When the (100) face of monoclinic RbCuZrTe₃ [P2₁/m] is calculated with r2SCAN+rVV10, the surface formation energy is 0.3 J/m^2.

When the (001) surface of Mn5Ga [C2/m] is calculated with DFT (r2SCAN), the surface formation energy is 1.4 J/m^2.